short-circuited SrRuO3/PbTiO3/SrRuO3 (001) capacitor with a tetragonal P4mm film and SrO-terminated electrodes, 17 cation planes thick, ending in TiO2, cubic perovskite SrRuO3 strained to fit the film, abrupt single-domain model, with Al in place of all the outermost cations at its top interface, polarized toward the top interface by spin-polarized r2SCAN+rVV10 on geometries relaxed without spin (remark: the same calculation in HSE06 missed its lab check; carriers spilled into the film in r2SCAN+rVV10, so barriers and fields reflect a pinned band edge, not the interface) → n-type SBH (polarization away from the interface) 2.01 eV, electron injection barrier at the electrode to which the polarization points 1.02 eV, hole barrier height for polarization directed away from the interface 0.00 eV, hole Schottky barrier height with polarization pointing toward the interface 0.99 eV
short-circuited Mo(110)/ZrO2(001)/Mo(110) capacitor with a polar Pca2_1 film, t = 6 cation planes, Mo (bcc) strained to film, abrupt, single-domain, P relative to Fm-3m fluorite by LDA on r2SCAN+rVV10 geometries (remark: the same calculation in HSE06 missed its lab check; the film is so thin that its interfaces distort its middle) → n-type SBH (polarization away from the interface) 1.14 eV, electron injection barrier at the electrode to which the polarization points 1.03 eV, hole barrier height for polarization directed away from the interface 2.70 eV, hole Schottky barrier height with polarization pointing toward the interface 2.81 eV
a shorted capacitor of wurtzite Al0.67Sc0.33N (0001) on Pt(111) and under Al(111), 8 cation planes thick, ordered alloy with zigzag chains of the rarer cation, fcc Pt and fcc Al strained to fit the film, abrupt single-domain model, polarized away from the top interface by HSE06 band edges on the r2SCAN+rVV10 line-up (remark: this method missed its lab check; an electrode reconstructed) → n-type SBH (polarization away from the interface) 1.41 eV, electron injection barrier at the electrode to which the polarization points 2.60 eV, hole barrier height for polarization directed away from the interface 2.97 eV, hole Schottky barrier height with polarization pointing toward the interface 1.78 eV
(001)-oriented ferroelectric KNbO3 film (P4mm) sandwiched between short-circuited VN(001) electrodes, 17 cation planes thick, ending in KO, rock-salt VN strained to fit the film, abrupt single-domain model, polarity named as it started by PBEsol on r2SCAN+rVV10 geometries (remark: the same calculation in HSE06 missed its lab check; the film lost most of its polarization as it relaxed; carriers spilled into the film in r2SCAN+rVV10, so barriers and fields reflect a pinned band edge, not the interface; rough, as the potential in the film isn't linear) → n-type SBH (polarization away from the interface) -0.55 eV, electron injection barrier at the electrode to which the polarization points -0.57 eV, hole barrier height for polarization directed away from the interface 2.05 eV, hole Schottky barrier height with polarization pointing toward the interface 2.07 eV
a shorted capacitor of wurtzite Al0.67Sc0.33N (0001) between Al(111) electrodes, 8 cation planes thick, ordered alloy with zigzag chains of the rarer cation, fcc Al strained to fit the film, abrupt single-domain model, with 1/3 H added for each outermost cation at its top interface, polarized toward the top interface by TASK on r2SCAN+rVV10 geometries (remark: the same calculation in HSE06 missed its lab check; an electrode reconstructed) → n-type SBH (polarization away from the interface) 1.16 eV, electron injection barrier at the electrode to which the polarization points 1.26 eV, hole barrier height for polarization directed away from the interface 2.76 eV, hole Schottky barrier height with polarization pointing toward the interface 2.66 eV
w-Al0.67Sc0.33N(0001) capacitor (Pt(111) electrodes, shorted, V = 0), 8 cation planes thick, ordered alloy with zigzag chains of the rarer cation, fcc Pt strained to fit the film, abrupt single-domain model, with Si in place of all the outermost cations at its top interface, polarized toward the top interface by TASK on r2SCAN+rVV10 geometries (remark: the same calculation in HSE06 missed its lab check; an electrode reconstructed) → n-type SBH (polarization away from the interface) 2.19 eV, electron injection barrier at the electrode to which the polarization points 2.94 eV, hole barrier height for polarization directed away from the interface 1.69 eV, hole Schottky barrier height with polarization pointing toward the interface 0.94 eV
short-circuited W(110)/Hf0.5Zr0.5O2(001)/W(110) capacitor with a polar Pca2_1 film, thickness 8 cation layers, ordered alloy, bcc-W strained to the film's in-plane lattice, single domain, abrupt interfaces, cubic fluorite as the polarization reference, top interface enriched by 1/2 F per outermost cation, polarization pointing down by PBEsol with a finer k-mesh on r2SCAN+rVV10 geometries (remark: the same calculation in HSE06 missed its lab check) → n-type SBH (polarization away from the interface) 1.22 eV, electron injection barrier at the electrode to which the polarization points 1.63 eV, hole barrier height for polarization directed away from the interface 2.83 eV, hole Schottky barrier height with polarization pointing toward the interface 2.42 eV
a shorted capacitor of wurtzite GaN (0001) between WSi2(110) electrodes, 8 cation planes thick, tetragonal WSi2 strained to fit the film, abrupt single-domain model by PBEsol on r2SCAN+rVV10 geometries (remark: the same calculation in HSE06 missed its lab check; the electrode is strained by up to 6.1%; an electrode reconstructed; a band edge may be pinned at the Fermi level; in GaN, electron barriers came out too high and hole barriers too low) → n-type SBH (polarization away from the interface) 0.28 eV, electron injection barrier at the electrode to which the polarization points 1.12 eV, hole barrier height for polarization directed away from the interface 1.61 eV, hole Schottky barrier height with polarization pointing toward the interface 0.77 eV
Pca2_1 HfO2(111) ferroelectric capacitor with V-terminated VN(111) electrodes under short-circuit boundary conditions, single-domain slab with 6 cation planes, rock-salt-structured VN strained to match it, abrupt contacts, P = 0 for cubic fluorite by RPBE on r2SCAN+rVV10 geometries (remark: the same calculation in HSE06 missed its lab check; the electrode is strained by up to 7.3%; an electrode reconstructed) → n-type SBH (polarization away from the interface) 1.27 eV, electron injection barrier at the electrode to which the polarization points 1.43 eV, hole barrier height for polarization directed away from the interface 3.28 eV, hole Schottky barrier height with polarization pointing toward the interface 3.13 eV
short-circuited Mo(110)/Hf0.5Zr0.5O2(001)/Mo(110) capacitor with a polar Pca2_1 film, 8 cation planes thick, ordered alloy, bcc Mo strained to fit the film, abrupt single-domain model, polarization counted from cubic fluorite, with 1/2 O removed for each outermost cation at its top interface, polarized away from the top interface by r2SCAN+rVV10 (remark: the same calculation in HSE06 missed its lab check) → n-type SBH (polarization away from the interface) 1.48 eV, electron injection barrier at the electrode to which the polarization points 1.45 eV, hole barrier height for polarization directed away from the interface 3.13 eV, hole Schottky barrier height with polarization pointing toward the interface 3.17 eV
capacitor stack at 0 V (film: wurtzite AlN (0001), both electrodes: B-terminated ZrB2 (0001)), film thickness 8 cation planes, AlB2-structured ZrB2 strained in-plane to match the film, atomically sharp interfaces, single-domain state by RPBE on r2SCAN+rVV10 geometries (remark: the same calculation in HSE06 missed its lab check) → n-type SBH (polarization away from the interface) 1.76 eV, electron injection barrier at the electrode to which the polarization points 3.10 eV, hole barrier height for polarization directed away from the interface 2.62 eV, hole Schottky barrier height with polarization pointing toward the interface 1.28 eV
HfO2(001) thin-film capacitor (polar Pca2_1 phase) with TaN(001) electrodes at zero bias (short circuit), single-domain slab with 8 cation planes, rock-salt-structured TaN strained to match it, abrupt contacts, P = 0 for cubic fluorite by TASK on r2SCAN+rVV10 geometries (remark: the same calculation in HSE06 missed its lab check; the electrode is strained by up to 6.4%; an electrode reconstructed) → n-type SBH (polarization away from the interface) 2.24 eV, electron injection barrier at the electrode to which the polarization points 1.41 eV, hole barrier height for polarization directed away from the interface 3.57 eV, hole Schottky barrier height with polarization pointing toward the interface 4.40 eV
tetragonal BaTiO3(001) thin film (space group P4mm) with silver (001) top and bottom electrodes shorted together, 17 cation planes thick, ending in TiO2, fcc Ag strained to fit the film, abrupt single-domain model by LDA on r2SCAN+rVV10 geometries (remark: the same calculation in HSE06 missed its lab check; sensitive to the k-mesh; sensitive to spin; carriers spilled into the film in r2SCAN+rVV10, so barriers and fields reflect a pinned band edge, not the interface) → n-type SBH (polarization away from the interface) -0.22 eV, electron injection barrier at the electrode to which the polarization points -0.28 eV, hole barrier height for polarization directed away from the interface 1.96 eV, hole Schottky barrier height with polarization pointing toward the interface 2.02 eV
short-circuited Pt(111)/HfO2(001)/Pt(111) capacitor with a polar Pca2_1 film, 8 cation layers, mismatch taken up by straining the fcc Pt, abrupt interfaces, no domain walls, P = 0 taken at cubic fluorite by self-consistent HSE06 on r2SCAN+rVV10 geometries (remark: the same calculation in HSE06 missed its lab check; the electrode is strained by up to 6.2%; an electrode reconstructed; a hybrid is unreliable in the metal) → n-type SBH (polarization away from the interface) 3.64 eV, electron injection barrier at the electrode to which the polarization points 3.83 eV, hole barrier height for polarization directed away from the interface 2.51 eV, hole Schottky barrier height with polarization pointing toward the interface 2.33 eV
a shorted capacitor of wurtzite Al0.75Sc0.25N (0001) between Zr-ended ZrB2(0001) electrodes, 8 cation planes thick, ordered alloy with zigzag chains of the rarer cation, AlB2-type ZrB2 strained to fit the film, abrupt single-domain model by LDA on r2SCAN+rVV10 geometries (remark: the same calculation in HSE06 missed its lab check; carriers spilled into the film in r2SCAN+rVV10, so barriers and fields reflect a pinned band edge, not the interface) → n-type SBH (polarization away from the interface) -0.12 eV, electron injection barrier at the electrode to which the polarization points 1.61 eV, hole barrier height for polarization directed away from the interface 3.80 eV, hole Schottky barrier height with polarization pointing toward the interface 2.07 eV
a shorted capacitor of polar (Pca21) Hf0.5Zr0.5O2 (111) between Ru(0001) electrodes, 6 cation planes thick, ordered alloy, hcp Ru strained to fit the film, abrupt single-domain model, polarization counted from cubic fluorite, with Al in place of all the outermost cations and 1/2 O removed for each outermost cation at its top interface, polarized away from the top interface by HSE06 band edges on the r2SCAN+rVV10 line-up (remark: this method missed its lab check) → n-type SBH (polarization away from the interface) 2.37 eV, electron injection barrier at the electrode to which the polarization points 2.41 eV, hole barrier height for polarization directed away from the interface 3.35 eV, hole Schottky barrier height with polarization pointing toward the interface 3.31 eV
short-circuited RuAl(001)/Al0.67Sc0.33N(0001)/RuAl(001) capacitor with a wurtzite film and Ru-terminated electrodes, 8 cation layers thick, ordered alloy with zigzag minority-cation chains, CsCl-type RuAl strained to match the film, abrupt interfaces, single domain by RPBE on r2SCAN+rVV10 geometries (remark: the same calculation in HSE06 missed its lab check; the electrode is strained by up to 5.5%) → n-type SBH (polarization away from the interface) 1.25 eV, electron injection barrier at the electrode to which the polarization points 0.66 eV, hole barrier height for polarization directed away from the interface 1.56 eV, hole Schottky barrier height with polarization pointing toward the interface 2.15 eV
polar orthorhombic Hf0.5Zr0.5O2(111) thin film (space group Pca2_1) with chromium (111) top and bottom electrodes shorted together, film: 6 cation layers, ordered alloy, single domain, electrodes: BCC Cr strained to film, interfaces: abrupt, polarization reference: cubic fluorite by PBEsol on r2SCAN+rVV10 geometries (remark: the same calculation in HSE06 missed its lab check; the electrode is strained by up to 6.0%; sensitive to spin) → n-type SBH (polarization away from the interface) 0.90 eV, electron injection barrier at the electrode to which the polarization points 1.26 eV, hole barrier height for polarization directed away from the interface 3.14 eV, hole Schottky barrier height with polarization pointing toward the interface 2.78 eV
a shorted capacitor of polar (Pca21) Hf0.5Zr0.5O2 (001) between V(110) electrodes, 8 cation planes thick, ordered alloy, bcc V strained to fit the film, abrupt single-domain model, polarization counted from cubic fluorite by PBEsol with a finer k-mesh on r2SCAN+rVV10 geometries (remark: the same calculation in HSE06 missed its lab check) → n-type SBH (polarization away from the interface) 0.90 eV, electron injection barrier at the electrode to which the polarization points 0.47 eV, hole barrier height for polarization directed away from the interface 3.14 eV, hole Schottky barrier height with polarization pointing toward the interface 3.56 eV
tetragonal KNbO3(001) thin film (space group P4mm) with platinum (001) top and bottom electrodes shorted together, 17 cation planes thick, ending in NbO2, fcc Pt strained to fit the film, abrupt single-domain model by TASK on r2SCAN+rVV10 geometries (remark: the same calculation in HSE06 missed its lab check; sensitive to the k-mesh; carriers spilled into the film in r2SCAN+rVV10, so barriers and fields reflect a pinned band edge, not the interface) → n-type SBH (polarization away from the interface) 0.13 eV, electron injection barrier at the electrode to which the polarization points -0.48 eV, hole barrier height for polarization directed away from the interface 2.31 eV, hole Schottky barrier height with polarization pointing toward the interface 2.92 eV
wurtzite GaN(0001) capacitor with Hf(0001) electrodes under short-circuit boundary conditions, 8 cation planes thick, hcp Hf strained to fit the film, single domain by PBEsol on r2SCAN+rVV10 geometries (remark: the same calculation in HSE06 missed its lab check; an interface reacted; a band edge may be pinned at the Fermi level; in GaN, electron barriers came out too high and hole barriers too low) → n-type SBH (polarization away from the interface) 0.27 eV, electron injection barrier at the electrode to which the polarization points 1.41 eV, hole barrier height for polarization directed away from the interface 1.62 eV, hole Schottky barrier height with polarization pointing toward the interface 0.47 eV
w-AlN(0001) capacitor (Rh(001) electrodes, shorted, V = 0), 8-cation-layer film, fcc Rh electrodes strained to the film's lattice, monodomain, sharp interfaces by PBEsol on r2SCAN+rVV10 geometries (remark: the same calculation in HSE06 missed its lab check) → n-type SBH (polarization away from the interface) 2.79 eV, electron injection barrier at the electrode to which the polarization points 2.72 eV, hole barrier height for polarization directed away from the interface 1.43 eV, hole Schottky barrier height with polarization pointing toward the interface 1.50 eV
(001)-oriented ferroelectric BaTiO3 film (P4mm) sandwiched between short-circuited TiC(001) electrodes, 16 cation planes thick, ending in TiO2 below and BaO above, rock-salt TiC strained to fit the film, abrupt single-domain model, polarized toward the top interface by PBEsol with a finer k-mesh on r2SCAN+rVV10 geometries (remark: the same calculation in HSE06 missed its lab check; the electrode is strained by up to 8.2%; a band edge may be pinned at the Fermi level) → n-type SBH (polarization away from the interface) 0.70 eV, electron injection barrier at the electrode to which the polarization points 0.23 eV, hole barrier height for polarization directed away from the interface 1.12 eV, hole Schottky barrier height with polarization pointing toward the interface 1.58 eV
a shorted capacitor of tetragonal (P4mm) PbTiO3 (001) between Rh(001) electrodes, 17 cation planes thick, ending in TiO2, fcc Rh strained to fit the film, abrupt single-domain model by PBEsol with a finer k-mesh on r2SCAN+rVV10 geometries (remark: the same calculation in HSE06 missed its lab check; carriers spilled into the film in r2SCAN+rVV10, so barriers and fields reflect a pinned band edge, not the interface) → n-type SBH (polarization away from the interface) 0.52 eV, electron injection barrier at the electrode to which the polarization points -0.26 eV, hole barrier height for polarization directed away from the interface 1.12 eV, hole Schottky barrier height with polarization pointing toward the interface 1.91 eV